{"formula": "tetragonal Zr3Hf4C2N5", "sg": "I4mm", "case": "O-on-C substitution (OC) (next to 6 Hf), 10% O-doped", "xc": "r2SCAN", "DOS near EF (about ±0.4 eV) [states/eV per atom]": 0.273}
{"formula": "InAu2Bi", "sg": "Pmmn", "case": "neutral In vacancy, 32-atom cell", "xc": "PBEsol", "DOS near EF (about ±0.4 eV) [states/eV per atom]": 0.393}